Calculated properties

DFT-PBE gives HfNbGe4 (space group F222, no. 22) (-3% biaxial strain in the (001) plane) a calculated band gap of 0.00 eV.